We ran ωB97M-V/C-PCM//B3LYP-D4 on the reaction of the SiGe model cluster Ge(OH)$_{3}$-SiH$_{3}$ with OH⁻ and N(CH$_{3}$)$_{4}$⁺ in water that breaks the Ge–Si bond (3 extra explicit H2O, [preassociated etchant] = 1 M, associative mechanism) (remark: this method missed its lab check; ωB97M-V's barriers for Ge and SiGe are far above those from measured etch rates) and found that its ΔG‡(25 °C, largest rise from reactants or any earlier minimum) is 80.9 kJ mol⁻¹ and its log₁₀(k$_{TST}$/s⁻¹) per bond (25 °C, [preassociated etchant] = 1 M) is -1.4.

We ran a mean-field microkinetic model on r2SCAN+rVV10//rev-vdW-DF2 (worse than guessing on published processes) on thermal ALD of Ru on Ru(0001) from RuOF4, then HI, then H2 (doses: 10 Pa for 2 s then 100 Pa for 10 s then 100 Pa for 10 s, with 5 s purges) (remark: this model missed its lab check; depends on steps whose barriers are unknown; the window has gaps; near this end, the outcome rests on a by-product's vapour pressure, which is very unsure; near this end, the cycles swing, perhaps falsely, and their mean is taken) and found that its lower limit of the ALD temperature window (scanned from 50 to 400 °C) is 175 °C.

When substitutional Pd–V_Ni pair diffusion along the Σ3 (111)[1$\bar{1}$0] symmetric tilt grain boundary in CsCl-type NiAl is calculated with PBEsol (remark: not checked against measurements), the segregation energy of the defect from the NiAl lattice interior (negative = trapped at the boundary) is -0.41 eV.

We ran r2SCAN on the silver-phosphorus pair ($\mathrm{Ag_{Cd}}$–$\mathrm{P_{Te}}$) in sphalerite-type CdTe (charge +2, Cs symmetry, local vibrational mode: the 3rd highest of 4) (remark: the structure may be metastable in r2SCAN) and found that its ν$_{harm}$ is 252 cm^-1 and its harmonic frequency calculated in the 64-atom host supercell with one k-point is 251 cm^-1.

When a Cl atom (bonded to Mo; one of 3 alike) of intact adsorbed MoCl5 on TMS-functionalized α-cristobalite SiO$_{2}$(101) with 2.4 O-TMS and 2.4 OH per nm² (surface coverage 0.61 nm⁻²) is calculated with HSE06 ΔSCF on r2SCAN+rVV10 geometries (remark: its lab check passed, but had no case like this; one of several forms of this termination; less sure, as electrons probably drifted into a level that the hole pulls down), the Cl 2p3/2 core ionization energy (relative to the vacuum level of the surface with no adsorbate, calibrated using one experimental peak) is 204.36 eV.

When a Si atom (in SiH3; bonded to 3 H, and to O of the surface) of the adsorbed product of the step SiH3(NiPr2) → SiH3* + NiPr2* on Mo(110) slab with a p(2×1) array of O adatoms in threefold-coordinated hollows (½ monolayer) (surface coverage 0.89 nm⁻²) is calculated with r2SCAN ΔSCF on r2SCAN+rVV10 geometries (remark: not checked against measurements; the product may have lower forms), the vacuum-referenced Si 2p3/2 BE shift (adsorbate-free substrate's work function added) from the gas-phase SiH$_{3}$(NiPr$_{2}$) value for Si with bonds to 3 H and N is 0.09 eV, the initial-state part of the Si 2p3/2 shift (relative to Si bonded to 3 H and N in gaseous SiH3(NiPr2), after adding the adsorbate-free surface's work function) is 1.95 eV and the final-state (screening) part of the Si 2p3/2 shift (relative to Si bonded to 3 H and N in gaseous SiH3(NiPr2), after adding the adsorbate-free surface's work function) is -1.86 eV.

We ran dielectric-dependent range-separated hybrid r2SCAN on an adatom of H on free-standing monolayer WSi2N4 (remark: such values missed their lab check) and found that its transition level ε(+1/−1) measured from the VBM is 1.41 eV, its transition level ε(+1/−1) measured down from the CBM is 1.85 eV and its ε(+1/-1) − E$_{vac}$ is -4.39 eV.

When lanthanum incorporated on the iridium sublattice ($\mathrm{La_{Ir}}$) in iridium oxide (IrO$_{2}$) [P4$_{2}$/mnm] (Δμ$_{i}$ ≤ 0 and vacancy E$_{f}$ ≥ 0 as the only bounds on the rich limits, no limits from other compounds) is calculated with r2SCAN (remark: not checked against measurements), the dissolution energy of La from bulk La (Ir-rich) is -3.66 eV and the dissolution energy of La from bulk La (O-rich) is -6.52 eV.

When the etch step (*Ge)2(*SiH)Ge• + HCl(g) → (*Ge)2(*SiH)GeCl + H(g) (the dangling bond taking Cl from HCl) on dimerized Si$_{0.5}$Ge$_{0.5}$(100)-(2×1) with all dimer atoms singly capped by hydrogen (in-plane cell area of 1.22 nm²) is calculated with transition-state theory on rev-vdW-DF2//r2SCAN+rVV10 (remark: r2SCAN+rVV10 missed its lab check on barriers; one random arrangement of the alloy; semilocal DFT tends to lower or remove radicals' barriers), the log₁₀ of the barrier-crossing rate (s⁻¹ per free site) from the gas phase at 25 °C and 1 Torr is -8.5, the log₁₀ of the barrier-crossing rate (s⁻¹ per free site) from the gas phase at 250 °C and 1 Torr is -3.0, the log₁₀ of the barrier-crossing rate (s⁻¹ per free site) from the gas phase at 600 °C and 1 Torr is 0.2, the base-10 logarithm of the first-order rate constant in s⁻¹ for reaction of the adsorbed reactant at 25 °C is -2.9 and the base-10 logarithm of the first-order rate constant in s⁻¹ for reaction of the adsorbed reactant at 250 °C is 4.1.

When the reaction Si-H + HBr → Si-Br + H2 of one molecule with one Si-H bond in a-Si:H with C_H = 10 at.% (simulation cell: H$_{12}$Si$_{108}$) (for a typical Si–H bond of 1.5 Å, d(Si–H) = 1.50 Å and d(Si–Si) = 2.33, 2.35, 2.48 Å at the attacked Si, departing H coordinated to 1 Si) is calculated with r2SCAN on r2SCAN+rVV10 geometries (remark: barely checked against measurements; a learned potential made the glass; probably about 0.2 eV too low, to judge by coupled cluster on molecules), the transition-state energy above the molecule's lowest state beside the bond is 0.08 eV.

We ran PBEsol on HSE06 geometries on the hafnium-vacancy pair ($\mathrm{Hf_{Al}}$–$\mathrm{V_{O}}$) in sapphire (Al$_{2}$O$_{3}$) (charge 0, spin 1/2, about C1 symmetry, nucleus: Hf with 5 O at 2.02 to 2.34 Å, part of the defect and with the most spin) and found that its spin density integrated over the atom's Voronoi cell is 0.492 electrons.

When Tc on Al's site in wurtzite AlN [P63mc] (net spin 0 μB at charge 0 and 1 μB at charge -1, in a metastable form at charge -1) is calculated with DD-r2SCAN (remark: a lower electronic state was found; such values missed their lab check), the reorganization energy in charge state 0, from the optimized geometry of charge state -1 is 0.85 eV, the Huang–Rhys S of the final charge state 0 after a vertical transition at the geometry of charge state -1 is 10, the effective vibrational energy ħΩ of the charge 0 state along the 0/-1 configuration coordinate is 75 meV, the reorganization energy in charge state -1, from the optimized geometry of charge state 0 is 0.82 eV, the Huang–Rhys S of the final charge state -1 after a vertical transition at the geometry of charge state 0 is 11 and the effective vibrational energy ħΩ of the charge -1 state along the 0/-1 configuration coordinate is 69 meV.

We ran r2SCAN+rVV10 on rev-vdW-DF2 geometries on an ordered monolayer of the thiol C6H5F9S (R-SH → RS* + ½ H2, R = 1H,1H,2H,2H-perfluorohexyl) on pristine Au(111) (3.43 × 10¹⁴ molecules/cm², 1 per cell) (remark: not checked against measurements; without the herringbone reconstruction) and found that its surface work function prior to functionalisation is 5.28 eV.

When an ordered monolayer of the phosphonic acid C11H26NO3P (R-PO(OH)2 → RPO3H* + ½ H2, R = 11-aminoundecyl) on pristine Ag(111) (3.97 × 10¹⁴ molecules/cm², 2 per cell) is calculated with r2SCAN+rVV10 on rev-vdW-DF2 geometries (remark: this kind of calculation missed its lab check; such changes were mostly too negative), the work function shift relative to the uncoated surface is -1.05 eV.

We ran r2SCAN+rVV10 on rescaled rev-vdW-DF2 geometries on the outward N diffusion step at the Ti$_{5}$Si$_{3}$(0001) surface terminated by Si and Ti (N_sub → N_ads between lowest-energy sites, starting depth ≤ 2.15 Å, weakest-bound of 2 adatoms per cell (4.2 nm⁻²), the rest coadsorbed) (remark: not checked against measurements; the slab may have a lower magnetic state; a whole plane shifted sideways, so it may depend on the slab's size; a lower route may have been missed) and found that its overall ΔE‡ (no ZPE correction) is 3.23 eV.

We ran r2SCAN on Ag on In's site in wurtzite InN [P63mc] and found that its net atomic charge of Ag from Bader analysis, defect charge state +2 is 0.58 e and its net atomic charge of Ag from Bader analysis, defect charge state +1 is 0.78 e.

When a Ti atom (bonded to 2 N at 2.07 Å, 3 O at 2.07 to 2.29 Å and 1 F at 2.22 Å; bonded to the added F; in the electrode's outer plane that the polarization points towards) at F on N's site (1.0 Å into the electrode from the electrode's outer plane that the polarization points towards) in a stack of orthorhombic Hf$_{0.5}$Zr$_{0.5}$O$_{2}$ thin film between (111)-oriented TiN electrodes, with 5.6 additional oxygen atoms per square nanometer is calculated with r2SCAN (remark: one small model of the interface; the oxide has a head-to-head domain wall), the ground-state net Bader charge on the titanium atom is 1.63 e.

We ran r2SCAN on HSE06 geometries on the aluminum-silicon pair ($\mathrm{Al_{Hf}}$–$\mathrm{Si_{Hf}}$) in monoclinic HfO$_{2}$ [P2$_{1}$/c] (charge 0, spin 1/2, about C1 symmetry, nucleus: O with 1 O at 2.13 Å and 3 Hf at 2.14 to 2.20 Å, with the most spin) (remark: a lower, rearranged state exists) and found that its quadrupolar coupling constant χ of oxygen-17 is -7.53 MHz and its spin density integrated over the atom's Voronoi cell is 0.543 electrons.

When an O atom (bonded to 2 Al at 1.73 to 1.83 Å and 1 Hf at 2.15 Å; 0.6 Å into the amorphous Al2O3 from the interface) in a stack of orthorhombic HfO$_{2}$(100) slab supported on non-crystalline Al$_{2}$O$_{3}$ is calculated with HSE06 ΔSCF (remark: atoms' shifts narrowly missed their lab check; one small model of the interface), the O 1s core-electron binding energy shift (ΔCEBE), with the a-Al$_{2}$O$_{3}$ interior average set to zero is -0.67 eV.

When InAlP$_{2}$ (P-4m2) with 1.56% C substitution for P (3.4×10²⁰ cm⁻³) (ordered alloy phase, periodic dopants in the neutral charge state, undoped r2SCAN lattice vectors, spin-orbit effects omitted) is calculated with TASK on r2SCAN geometries (remark: not checked against measurements), the E$_{V}$ − E$_{F}$ (undoped host with the same number of holes in jellium) is 0.155 eV.

When Cl⁻ loss from gaseous MoCl$_{5}$(thf) upon electron attachment to leave MoCl$_{4}$(thf) (thf: tetrahydrofuran) is calculated with r2SCAN-D4//ωB97X-D3(BJ) (remark: not checked against measurements), the 0 K thermochemical limit for the reaction is -1.47 eV.

When an O atom (bonded to 3 In; 3.28 Å from the defect) at an O vacancy holding two H (charge +2; as one H on metal and a hydroxyl; the missing O was bonded to 3 In; nearest metals In at 2.2 Å, In at 2.3 Å, In at 2.4 Å, In at 3.2 Å and In at 3.2 Å) in In$_{2}$O$_{3}$ (amorphous) is calculated with LAK on r2SCAN geometries (remark: such values missed their lab check; a learned potential made the glass), the ¹⁷O quadrupolar coupling constant C_Q is 2.64 MHz.

We ran CCSD(T)//ωB97X-D3(BJ) on the gas-phase dissociative ionization e⁻ + Ti(NH2)3(NMe2) → Ti(NH2)2(NMe2)⁺ + NH2 + 2 e⁻ (remark: not checked against measurements) and found that its 0 K thermochemical limit for the reaction is 9.88 eV.

We ran HISS on the molecular N$_{2}$ interstitial defect in a-InGaZnO$_{4}$ (adjacent to a void, where the charge 0 state is an N$_{2}$ molecule with no metal bound to either N, Fermi energy at the conduction band edge, relative to gaseous N$_{2}$) (remark: a learned potential made the glass; not checked against measurements; without dispersion; one site in one model; includes a lasting rearrangement of the glass) and found that its formation energy in charge state 0 is 1.25 eV.

When a C atom (bonded to 3 H and C) of intact adsorbed BuSH on pristine Co(0001) (surface coverage 1.19 nm⁻²) is calculated with r2SCAN ΔSCF on r2SCAN+rVV10 geometries (remark: its lab check passed, but had no case like this; at best metastable, as a reacted form is lower; the hole is probably overscreened in this small cell), the C 1s core-level binding energy (CLBE, Fermi-level reference, aligned to one measured peak) is 284.98 eV.

When the dissociation of adsorbed SiCl$_{2}$I to adsorbed SiCl$_{2}$ and I on Sc/Si-terminated ScSi(010) (unit cell with c < a < b) is calculated with r2SCAN+rVV10//rev-vdW-DF2 (remark: the same calculation in rev-vdW-DF2 missed its lab check; further bonds break past the saddle), the intrinsic activation energy of the surface step, from the adsorbed reactant is 0.14 eV.

We ran ωB97M-V/SMD//B3LYP-D4 on the breaking of the Ge-Si bond in a cluster model of SiGe, Ge(OH)$_{3}$-SiH$_{3}$, on reaction with NH$_{2}$O⁻ in the aqueous phase (3 additional explicit water molecules, 1 M etchant, associative mechanism) (remark: this method missed its lab check; the change with temperature is unreliable; B3LYP-D4 and ωB97M-V disagree, so the saddle may be misplaced; ωB97M-V's barriers for Ge and SiGe are far above those from measured etch rates) and found that its ΔG‡(80 °C, largest rise from reactants or any earlier minimum) is 100.7 kJ mol⁻¹ and its log10 of the Eyring rate constant per bond (s⁻¹) at 80 °C and 1 M etchant is -2.0.

When mercury incorporated on the tin sublattice ($\mathrm{Hg_{Sn}}$) in tetragonal rutile SnO$_{2}$ (spin-1/2 defect with charge +1, near-C_2h configuration) is calculated with PBEsol on HSE06 geometries, the net unpaired spin on all mercury atoms combined is 0.17 electrons, the net unpaired spin on all oxygen atoms combined is 0.83 electrons and the net unpaired spin on all tin atoms combined is 0.00 electrons.

When gaseous CH2F (name: fluoromethyl radical) is calculated with G0W0@ωB97X-D3(BJ)//ωB97X-D3(BJ) (remark: not checked against measurements), the binding energy of occupied level 7 counted down from the HOMO, degenerate levels counted once is 18.2 eV, the binding energy of occupied level 8 counted down from the HOMO, degenerate levels counted once is 22.4 eV, the binding energy of occupied level 9 counted down from the HOMO, degenerate levels counted once is 23.5 eV and the binding energy of occupied level 10 counted down from the HOMO, degenerate levels counted once is 38.6 eV.

When a Ga atom (neighbours O at 1.81, 1.84, 1.84 and 1.89 Å; nearest metal Zn at 2.74 Å) in gallium zinc oxide (amorphous, 1 Ga per 2 Zn) (pristine, quenched model 4) is calculated with r2SCAN ΔSCF (remark: not checked against measurements; a learned potential made the glass), the XPS chemical shift ΔE$_{b}$ of the Ga 2p level relative to its mean in the defect-free film is -0.10 eV.

When the gas-phase abstraction Rh(acac)(cod) + CH3 → Rh(cyclo[CH2CH2CHCHCH2CHCHCH])(acac) + CH4 (acac: acetylacetonate, cod: 1,5-cyclooctadiene) is calculated with PBE0-D3(BJ)//ωB97X-D3(BJ) (remark: the same calculation in ωB97M-V missed its lab check on transition metals' reaction enthalpies), the enthalpy of reaction at 298 K is -68.5 kJ mol⁻¹.

When the reaction Ge-Se + HF → Ge-F + H-Se of one molecule with one Ge-Se bond in amorphous phase of GeSe (local geometry of one site selected for a low transition state: Ge–Se 2.55 Å, Ge–Se–Ge 107°, 2 Se nearest neighbours at the attacked Ge, 2 Ge at the leaving Se) is calculated with r2SCAN+rVV10 (remark: a learned potential made the glass), the calculated E$_{g}$(Γ) before the molecule arrives is 0.90 eV and the calculated Γ-point electronic gap of the cell in the initial state (molecule in place, not yet reacted) is 0.92 eV.